Compound	Symmetry	System	Method	Remark	Result
Mo3TaS6Se2	P3m1, No. 156	neutral Mo monovacancy (site 3 of 3), 36-atom simulation cell	vdW-DF	-	density of states N(E) averaged over approximately EF ± 0.4 eV 0.389 states/eV per atom
TaMoSe4	P-6m2, No. 187	neutral Mo monovacancy, -0.75% biaxial strain in the (0001) plane, 24-atom supercell	optB88-vdW	-	density of states N(E) averaged over approximately EF ± 0.4 eV 0.703 states/eV per atom
KHg2	Imma, No. 74	neutral K monovacancy, 24-atom simulation cell	PBEsol	-	density of states N(E) averaged over approximately EF ± 0.4 eV 0.463 states/eV per atom
Ag4Al	R-3m, No. 166	In substitutional on Ag (next to 9 Ag and 3 Al), In doping level: 6.25%	LDA	-	density of states N(E) averaged over approximately EF ± 0.4 eV 0.293 states/eV per atom
HfTiN	Pmn21, No. 31	neutral native N interstitial, 24-atom simulation cell	optB86b-vdW	-	density of states N(E) averaged over approximately EF ± 0.4 eV 0.510 states/eV per atom
TaNbW2S4Se4	P-6m2	-	PBE+D3(BJ)	-	density of states N(E) averaged over approximately EF ± 0.4 eV 0.401 states/eV per atom; arithmetic mean of the Voigt and Reuss shear moduli 37.53 GPa; Hill Young's modulus EH 92.64 GPa; elastic tensor component C11 197.3 GPa; elastic tensor component C12 48.77 GPa; elastic tensor component C13 9.54 GPa
ordered Sn0.3125Ge0.6875	Pmm2, No. 25	As substitutional on Ge (site 3 of 7), As doping level: 9.09%	RPBE+D3	doubtful	density of states N(E) averaged over approximately EF ± 0.4 eV 0.194 states/eV per atom
InAg	P4/mmm, No. 123	-	r2SCAN+rVV10	-	density of states N(E) averaged over approximately EF ± 0.4 eV 0.329 states/eV per atom